Calculated properties

r²SCAN run on Y6Rh5Ag (Immm) finished: states at the Fermi level = 0.52 per eV per atom
r2SCAN+rVV10 run on HgMnTe2 (R3m) finished: states at the Fermi level = 0.40 per eV per atom
r²SCAN run on Sc6Cu2Au (Immm) finished: states at the Fermi level = 0.79 per eV per atom
r²SCAN run on La2Pt4GaP3 (P-4m2) finished: states at the Fermi level = 0.36 per eV per atom
r²SCAN run on TaVRh (P4mm) finished: states at the Fermi level = 0.62 per eV per atom
r²SCAN run on TiAl12 (Im-3) finished: states at the Fermi level = 0.66 per eV per atom
r²SCAN run on Ni2RhZn (Cmmm) finished: states at the Fermi level = 0.87 per eV per atom
r2SCAN+rVV10 run on In12Bi3Sb (P4/mmm) finished: states at the Fermi level = 0.48 per eV per atom
r²SCAN run on La5CoPb3 (P6_3/mcm) finished: states at the Fermi level = 0.47 per eV per atom
r²SCAN run on YSc2Rh (Cmcm) finished: states at the Fermi level = 1.06 per eV per atom
r²SCAN run on ordered ScSe0.8S0.2 (Immm) finished: states at the Fermi level = 0.60 per eV per atom
r²SCAN run on Hf2MoAg (P4/mmm) finished: states at the Fermi level = 0.73 per eV per atom